Calculated properties

Within HSE06 on r2SCAN+rVV10 geometries, the 180° wall between polar domains on the (10-10) plane of wurtzite InN (the zigzag inversion boundary IDB*, at -4% biaxial strain across the polar axis) (remark: not checked against measurements; small changes of the gap are unreliable) is found to have a computed E_g (of a single domain, on the supercell's k-mesh) of 0.66 eV, a computed E_g (with the walls, on the supercell's k-mesh) of 0.73 eV, a valence band maximum relative to that of a single domain of 0.00 eV and a CBM shift with respect to the single domain of 0.07 eV.
L12 Mg3In (space group Pm-3m, No. 221) (r2SCAN structure) was studied in r2SCAN+SOC, where its ρ₀λ figure of merit in the constant-mean-free-path approximation equals 9.82 ×10⁻¹⁶ Ω m².
An O atom (bonded to 2 In and 1 Zn; 3.54 Å from the defect) at interstitial H (charge +1; as a hydroxyl; nearest metals In at 2.6 Å, In at 2.6 Å, Ga at 2.8 Å, Zn at 3.1 Å and In at 3.1 Å) in low-density amorphous structure of InGaZnO4 at 5.53 grams per cubic centimetre was studied in LAK on r2SCAN geometries (remark: such values missed their lab check; a learned potential made the glass; includes a lasting rearrangement of the glass), where its ¹⁷O quadrupolar coupling constant C_Q equals 4.86 MHz.
Within DFT-HSE06, molybdenum incorporated on the silicon sublattice in 4H-silicon carbide (on the quasi-cubic site of Si, net spin 0 μB at charge +2 and 1 μB at charge +1) (remark: such values missed their lab check) is found to have a photoluminescence linewidth at 0 K for recombination of a conduction-band electron with the defect in charge state +2 of 0.40 eV.
the reaction Rh(hfac)(CO)2* + O* → Rh(hfac)(CO)* + CO2* on Rh(211) (hfac: hexafluoroacetylacetonate) was studied in optB88-vdW//rev-vdW-DF2 (remark: the same calculation in rev-vdW-DF2 missed its lab check; the saddle is only one stage's, and another may be higher; DFT didn't follow the whole path), where its activation barrier from reactants adsorbed at infinite separation equals 1.48 eV.
Mo3B2 (space group P4/mbm) ((111) top surface, current along [10-1], single crystal with fully diffuse surfaces) was studied in r2SCAN + a Boltzmann size-effect model (remark: not checked against measurements; its bulk resistivity comes from a calculation that missed its lab check), where its resistivity of a 5 nm wide square wire at 295 K equals 37.1 μΩ-cm, its resistivity of a 10 nm wide square wire at 295 K equals 28.7 μΩ-cm and its resistivity of a 20 nm wide square wire at 295 K equals 24.5 μΩ-cm.
zinc blende GaN with Ca on 33.3% of the cation sites and Ta on 16.7% of the cation sites (stress-free, one quasi-random Ga24Ca16Ta8N48 cell) was studied in DFT-r2SCAN (remark: the same calculation in HSE06 missed its lab check), where its computed E_g (counting any defect levels) equals 1.14 eV.
monoclinic P21/c Hf0.5Zr0.5O2 with 18.8% cation-site Dy doping and 4.69% of O sites vacant for charge compensation (stress-free, one quasi-random Hf13Zr13Dy6O61 cell) was studied in DFT-r2SCAN (remark: not checked against measurements), where its ⟨ε_∞⟩ equals 4.50.
a freestanding (101)-oriented tetragonal Hf0.5Zr0.5O2 (P42/nmc) thin film with a thickness of 4 cation layers (indexed on a 3.6 × 3.6 × 5.2 Å cell, Hf and Zr in alternate planes, bare) was studied in r2SCAN+rVV10 (remark: not checked against measurements), where its average M–O_3c bond length at the lower-vacuum-level surface equals 2.23 Å, its average Bader charge of O bonded to 3 cations at the surface with the lower vacuum level equals -1.34 e, its average M–O_4c bond length at the lower-vacuum-level surface equals 2.20 Å and its average Bader charge of O bonded to 4 cations at the surface with the lower vacuum level equals -1.33 e.
Within HSE06 ΔSCF on r2SCAN geometries, the arsenic-vacancy pair (As_N–V_N) in gallium nitride (charge -1, atom: N with 4 Ga at 1.89 to 2.00 Å, 3.4 Å from the defect) (remark: such values missed their lab check) is found to have a N 1s XPS chemical shift relative to the defect-free host of -0.88 eV.
An O atom (in C2H8AlHfO3; bonded to H and Hf; accepting an H bond from O) of the adsorbed product of the step Hf-O-H* + AlMe3 → Hf-O-AlMe2* + CH4 (earlier: HfCl4 binds at O-H and loses Cl as HCl, then H2O replaces the grafted group's Cl with OH, releasing HCl (three times)) on α-cristobalite SiO2(101) with 4.9 Q³ silanols/nm² (coverage 0.61 per nm²) was studied in HSE06 ΔSCF on r2SCAN+rVV10 geometries (remark: its lab check passed, but had no case like this; the product may have lower forms), where its O 1s BE (vs. E_vac of the adsorbate-free surface, one-point calibration to experiment) equals 537.92 eV and its ΔBE(O 1s) vs. the substrate peak equals -0.03 eV.
A Ga atom (neighbours O at 1.85, 1.88 and 1.93 Å; H at 2.05 Å; nearest metal Ga at 3.09 Å; 1.83 Å from the defect) with the most spin in its sphere at an O vacancy holding one H (charge 0; as H on metal; the missing O was bonded to 3 Ga; nearest metals Ga at 1.8 Å, Ga at 2.2 Å, Ga at 2.2 Å, Ga at 3.0 Å and Ga at 3.2 Å) in am-Ga2O3 was studied in HSE06 on r2SCAN geometries (remark: not checked against measurements; a learned potential made the glass; this method's Ga and In couplings were 30 to 70% too small in two measured radicals; the isotropic part lacks core polarization; this form is never the stable one in HSE06), where its isotropic ⁶⁹Ga hyperfine interaction A_iso equals 4112 MHz, its gallium-69 principal hyperfine value of least magnitude equals 4041 MHz, its intermediate-magnitude principal component of the gallium-69 hyperfine interaction equals 4045 MHz and its largest-magnitude principal value of the ⁶⁹Ga hyperfine tensor equals 4250 MHz.